compound & symmetry & case & theory & remark & result \\
\hline
galena (lead sulfide) & Fm$\bar{3}$m, cubic & (001) surface, d$_{slab}$ = 14.7 Å & PBEsol & - & average nearest-neighbor distance 2.823 Å; film thickness measured between the outermost atomic centers 11.60 Å; shortest interatomic distance 2.784 Å \\
iron palladium silicide FePdSi$_4$ & R$\bar{3}$m, rhombohedral & - & LDA & doubtful: it includes the strain energy of another functional's geometry & E$_{form}$ -0.42 eV/atom \\
calcium magnesium silicide Ca$_3$MgSi$_2$ & Pn$\bar{3}$m, cubic & - & PBE & - & E$_{form}$ -0.33 eV/atom \\
barium strontium oxide BaSr$_2$O$_3$ & P$\bar{3}$m1, trigonal & neutral Va$_{Sr}$ center, periodic cell with 24 atoms & PBEsol & - & net spin magnetisation per cell 2 Bohr magnetons; maximum local spin moment 0.235 Bohr magnetons \\
ordered Mg$_{0.5}$Zn$_{0.5}$F$_2$ & I4$_1$md, tetragonal & - & LDA & doubtful & harmonic mean of the directional hole effective masses 2.738 m_0 \\
ordered In$_{0.75}$Ga$_{0.25}$Se & P3m1, trigonal & Bi$_{Se}$ center (site 3 of 4), 1 of 16 replaced & PBE+D3 & doubtful: the moment doesn't fit the electron count, so bands are partly filled on this k-mesh & net spin magnetisation per cell 0.555 Bohr magnetons; maximum local spin moment 0.280 Bohr magnetons \\
ZnWO4 & P2/c & (001) surface, 7.4 Å film & GLLB-SC & - & calculated direct band gap 3.756 eV \\
Cu2SnS3 & Cc & (010) surface, 11.4 Å film & PBEsol & - & conduction band minimum below the vacuum level 4.84 eV \\